[r²SCAN] Rb2Ca2UO6 (C2/m, monoclinic): average QTAIM atomic volume of Rb = 25.7 Å3, average QTAIM atomic volume of Ca = 12.2 Å3, average QTAIM atomic volume of U = 14.5 Å3, average QTAIM atomic volume of O = 17.4 Å3
[r²SCAN+rVV10] ordered La3BiTe1.5S0.5 (C2/m, monoclinic): average QTAIM atomic volume of La = 24.8 Å3, average QTAIM atomic volume of Bi = 44.5 Å3, average QTAIM atomic volume of Te = 43.4 Å3, average QTAIM atomic volume of S = 30.6 Å3
[r²SCAN] CaPd6Pt6 (Immm, orthorhombic): average QTAIM atomic volume of Ca = 13.1 Å3, average QTAIM atomic volume of Pd = 16.5 Å3, average QTAIM atomic volume of Pt = 17.4 Å3
[r²SCAN] MgGa2Ge (P4/mmm, tetragonal): average QTAIM atomic volume of Mg = 6.2 Å3, average QTAIM atomic volume of Ga = 20.5 Å3, average QTAIM atomic volume of Ge = 25.1 Å3
[r²SCAN] W2MoAl (P42/mmc, tetragonal): average QTAIM atomic volume of W = 18.9 Å3, average QTAIM atomic volume of Mo = 16.6 Å3, average QTAIM atomic volume of Al = 6.9 Å3
[r²SCAN] MgCdS2 (C2/m): average QTAIM atomic volume of Mg = 5.9 Å3, average QTAIM atomic volume of Cd = 15.9 Å3, average QTAIM atomic volume of S = 27.2 Å3
[r²SCAN+rVV10] Sr3Ga2P4 (Pnnm, orthorhombic): average QTAIM atomic volume of Sr = 19.4 Å3, average QTAIM atomic volume of Ga = 15.9 Å3, average QTAIM atomic volume of P = 33.2 Å3
[r²SCAN] Ba5Sr7Ca (C2/m): average QTAIM atomic volume of Ba = 56.2 Å3, average QTAIM atomic volume of Sr = 60.8 Å3, average QTAIM atomic volume of Ca = 68.2 Å3